Computed values

The perfect 60° dislocation in cubic AlP [F$\bar{4}$3m, #216] (Burgers vector 1/2⟨110⟩, line along ⟨110⟩, glide plane (111), core structure: shuffle set, with a fivefold column, dipole array with cores 18 Å apart) was studied in DFT-r2SCAN (remark: not checked against measurements), where its smallest Al-P bond distance at the Al core equals 2.30 Å and its max. Al-P bond length, Al core equals 2.65 Å.